Si2CGe [#156], P replacing C (PC) (site 3 of 4), 1 in 12
functional: GFN1-xTB (tight binding)
electronic DOS in a window of about ±0.4 eV centered on the Fermi energy: 0.133 states/eV per atom

ThSbSe [#129], neutral Se vacancy (VSe), 24-atom cell
functional: PBEsol
electronic DOS in a window of about ±0.4 eV centered on the Fermi energy: 0.646 states/eV per atom

C15b CaMgNi4, Cu replacing Ni (CuNi), 1 in 16
functional: revTPSS
electronic DOS in a window of about ±0.4 eV centered on the Fermi energy: 0.860 states/eV per atom

MnVAlB2 [#12]
functional: r2SCAN
electronic DOS in a window of about ±0.4 eV centered on the Fermi energy: 0.482 states/eV per atom
formation energy referenced to the Cmmm phases of Mn2AlB2 and V2AlB2: 7.682 meV atom⁻¹

WNbS2Se2 [P-6m2]
functional: vdW-DF-C09
remark: doubtful
electronic DOS in a window of about ±0.4 eV centered on the Fermi energy: 0.400 states/eV per atom

rock-salt zirconium carbide [#225], P replacing C (PC), 1 in 16
functional: rVV10
electronic DOS in a window of about ±0.4 eV centered on the Fermi energy: 0.175 states/eV per atom

NbMoS4, As replacing S (AsS) (next to 2 Mo and 1 Nb) in a sheet, 6.25% As
functional: PBEsol
remark: doubtful: the average over energy may be far from the value at the Fermi level itself, and can even change the other way
electronic DOS in a window of about ±0.4 eV centered on the Fermi energy: 0.506 states/eV per atom

CuCo2BiO4 [#2]
functional: PBEsol
remark: doubtful
electronic DOS in a window of about ±0.4 eV centered on the Fermi energy: 0.349 states/eV per atom

WTi3O8 [Cmmm], neutral O vacancy (site 2 of 3), 24-atom cell
functional: PBEsol
remark: doubtful
electronic DOS in a window of about ±0.4 eV centered on the Fermi energy: 0.496 states/eV per atom

Si4C3Ge [#215]
functional: AM05
remark: doubtful
electronic DOS in a window of about ±0.4 eV centered on the Fermi energy: 0.131 states/eV per atom

TiSnS3Te [#156], under -0.5% of biaxial strain in the (0001) plane (on the ordered crystal's own axes)
functional: r2SCAN
electronic DOS in a window of about ±0.4 eV centered on the Fermi energy: 0.178 states/eV per atom

Pt3NiSi4 [#11], Cu replacing Si (CuSi) (next to 1 Ni, 5 Pt and 2 Si), 6.25% Cu
functional: rev-vdW-DF2
electronic DOS in a window of about ±0.4 eV centered on the Fermi energy: 0.249 states/eV per atom

Cu3Sn2Bi [#164], As replacing Sn (AsSn) (site 1 of 2), 25% As
functional: r2SCAN
electronic DOS in a window of about ±0.4 eV centered on the Fermi energy: 0.369 states/eV per atom

AgPd3Zn4 [#166]
functional: PBE
electronic DOS in a window of about ±0.4 eV centered on the Fermi energy: 0.337 states/eV per atom

Ti3IrSi4 [Pm], neutral Si vacancy (site 2 of 4), 32-atom cell
functional: PBE
electronic DOS in a window of about ±0.4 eV centered on the Fermi energy: 0.594 states/eV per atom

D019 lanthanum trialuminide
functional: PBEsol
electronic DOS in a window of about ±0.4 eV centered on the Fermi energy: 0.350 states/eV per atom
highest Gamma-point phonon wavenumber of the calculated cell: 318.8 cm-1

ordered Ge0.5Si4.5C [#156], As replacing Si (AsSi) (site 2 of 9), 2.78% As
functional: GFN1-xTB (tight binding)
electronic DOS in a window of about ±0.4 eV centered on the Fermi energy: 0.104 states/eV per atom

PdTeSe [#156]
functional: optB88-vdW
electronic DOS in a window of about ±0.4 eV centered on the Fermi energy: 0.465 states/eV per atom

InBP2 [#160]
functional: r2SCAN
remark: doubtful: the average over energy may be far from the value at the Fermi level itself, and can even change the other way
electronic DOS in a window of about ±0.4 eV centered on the Fermi energy: 0.051 states/eV per atom

niobium diselenide [#8]
functional: rev-vdW-DF2
remark: doubtful
electronic DOS in a window of about ±0.4 eV centered on the Fermi energy: 0.729 states/eV per atom

WHf3S5Se3 [#6]
functional: PBE+D3(BJ)
electronic DOS in a window of about ±0.4 eV centered on the Fermi energy: 0.380 states/eV per atom

Co3NiSi8 [#221]
functional: WC
electronic DOS in a window of about ±0.4 eV centered on the Fermi energy: 0.281 states/eV per atom

ThCu2H2 [P6/mmm]
functional: r2SCAN
electronic DOS in a window of about ±0.4 eV centered on the Fermi energy: 0.436 states/eV per atom

tungsten diphosphide [#36]
functional: PW91
electronic DOS in a window of about ±0.4 eV centered on the Fermi energy: 0.178 states/eV per atom